formula & space group & theory & remark & alloy formation enthalpy from the P$\bar{4}$2m parent compounds ZnAl$_2$Se$_4$ and ZnAl$_2$S$_4$ [meV atom⁻¹] \\
\hline
ZnAl$_2$SeS$_3$ & Cm & PBEsol+D3 & doubtful: it includes the strain energy of another functional's geometry & 4.588 \\